Calculated properties

Compound	Symmetry	System	Method	Remark	Result
AlFe2Ge	Fm-3m, cubic	-	r2SCAN	-	density of states within about 0.4 eV of the Fermi level 0.770 states/eV per atom; spin polarisation near the Fermi level -26.14 %; largest spin moment on one atom 0.157 μB
C2CuF6O6S2	P-1, triclinic	2D sheet, 1 layer thick	r2SCAN+D4	-	net moment 0.1 μB/atom
purple plague (AuAl2)	Fm-3m	-	rev-vdW-DF2	-	density of states within about 0.4 eV of the Fermi level 0.303 states/eV per atom
GeLa4Sb	P21/m, monoclinic	(100) surface, 12.2 Å thick film	HSE06	doubtful: it includes the strain energy of another functional's geometry	surface energy 1.0 J/m2